Nb5Mo4Ru in P4/mmm, #123, (110) surface plane, 4.5 Å thick | DFT (PBEsol) | work function 4.49 eV